Computed values

HSE06 + spin-orbit coupling gives SrB2C2 (I4/mcm) a thermopower of the undoped material at 600 K assuming DOS-proportional scattering of -231 uV/K and a thermopower of the undoped material at 900 K assuming DOS-proportional scattering of -243 uV/K.

r2SCAN gives V3Co deposited on a-SiO2 (remark: a learned potential made the glass; the effective work function missed its lab check) an unrelaxed Wad of 2.121 J/m².

HSE06 predicts that the Ge_Zn defect in chalcopyrite ZnGeAs2 has an ε(2+/1+) − Ev of 0.84 eV, an Ec − ε(2+/1+) of 0.19 eV, an ε(1+/0) − Ev of 0.99 eV and a donor ionization energy (1+/0) of 0.04 eV.

r2SCAN gives the 193Ir Mössbauer parameters of Ta3Nb3Ir2 (R32) a ΔEQ(Ir) of -0.01 mm/s, an electric field gradient Vzz at Ir of -0.073 ×10²¹ V/m² and an electric field gradient asymmetry η at the iridium nucleus of 0.00.

r2SCAN gives Ta6Ru5Pt (Immm) an electric field gradient Vzz at Pt of 8.38 ×10²¹ V/m² and an electric field gradient asymmetry η at the platinum nucleus of 0.22.

r²SCAN+rVV10 predicts that PuNCl (R-3m) has a magnetization of 0.79 T.

r2SCAN predicts that BaMg2IrAl (P4/mmm) has a V/N of 25 Å3/atom.

r2SCAN gives PbMgO3 (R3c) a 1D u_rms(Pb) at 0 K of 0.028 Å, a 1D u_rms(Mg) at 0 K of 0.049 Å and a 1D u_rms(O) at 0 K of 0.054 Å.

r2SCAN predicts that Cu 2p core-level photoemission in CuMoO4-III (reference: copper, in space group 225) (remark: Divalent Cu's line probably comes out about 2 eV too low, so even the shift's sign may be wrong) has a BE relative to the VBM of 930.74 eV, a core-level binding energy shift of -1.96 eV and a final-state contribution to the CLS of -1.27 eV.

r2SCAN gives Sr2SnMoO6 (P2_1/c) a site-resolved magnetic moment (Mo) of 1.06 μB.

HSE06 + spin-orbit coupling gives the junction between SiGe (Ge fraction 0.75) and SiSn (Sn fraction 0.09375) (substrate: Si0.25Ge0.75(001)) (remark: the electron barrier from the first layer into the second missed its lab check) a valence band offset Ev(Si0.25Ge0.75) − Ev(Si0.90625Sn0.09375) of 0.335 eV and a calculated band gap of Si0.90625Sn0.09375 of 0.804 eV.

r²SCAN+U gives a random mixed crystal of CaCrAlO4 (Pnma) a mixing energy of 1.8 meV atom⁻¹, a regular-solution interaction parameter of 0.025 eV per shared site and a net spin moment ms of 0.00 μB per atom.

r2SCAN gives MgIn4Sn (P-6m2) an E_above_hull of 108 meV atom⁻¹.

r2SCAN predicts that Ba4LaIn5 (P4/mmm) has an electric field gradient Vzz at La of 10.6 ×10²¹ V/m², an electric field gradient asymmetry η at the lanthanum nucleus of 0.00, an absolute value of eQV_zz/h at the lanthanum nucleus of 53.0 MHz and a highest nuclear quadrupole resonance frequency of lanthanum of 11.4 MHz.

r²SCAN + spin-orbit coupling predicts that TiMn3Pt12 (P4/mmm) has a magnetic anisotropy constant K of -0.21 MJ/m³ and a MAE of -0.10 meV per magnetic atom.

r²SCAN+rVV10 predicts that monolayer antimonene supported on Al(110) has a vacuum level shift on adding the 2D layer of 0.204 eV.

r2SCAN predicts that Ni6Pt2Sb (P-1) has an electric field gradient Vzz at Pt of 7.52 ×10²¹ V/m² and an electric field gradient asymmetry η at the platinum nucleus of 0.50.

r2SCAN predicts that Ca2Ir3PtGe4 (P-4m2) has an electric field gradient Vzz at Pt of 9.43 ×10²¹ V/m² and an electric field gradient asymmetry η at the platinum nucleus of 0.00.

r²SCAN+U shifted to the HSE06 gap gives BiMnO4 (Cmcm) a direct optical absorption onset E_onset at 10 μm⁻¹ of 2.99 eV.

r2SCAN gives CaAlAsO (P6_3mc) a refractive index for light polarized perpendicular to the c axis of 2.530 and a nc of 2.150.

r²SCAN with HSE06 band edges gives W on Y's site in Y2WO6 (P212121) (site 4a at 0.02 0.1 0.47, in the growth that favours it most) a defect formation energy ΔHD,q (q = -3, EF = EV) of 15.43 eV.

r²SCAN with HSE06 band edges gives the Mn_Mg defect in MgNH (P6/m) (6j site at (0.07, 0.43, 0)) an ε(2+/1+) − Ev of 0.57 eV.

r²SCAN + spin-orbit coupling gives Mn(HF2)2 (Fddd) a magnetic anisotropy constant K of 0.062 MJ/m³ and a MAE of 0.025 meV per magnetic atom.

r²SCAN + spin-orbit coupling gives Ge7Si25 (P1) (remark: The undoped crystal's own electrons and holes change the coefficient by 10 μV/K or more up to 10¹⁹ per cm³ at 900 K, and the second set's often at heavier doping and lower temperature too. Those values hang on the gap, and on giving electrons and holes the same relaxation time. r2SCAN usually makes a gap too narrow. HSE06 gives these bands a gap of 1.04 eV) an intrinsic σ/τ at 300 K of 3.6e-06 ×10¹⁸ per Ω m s.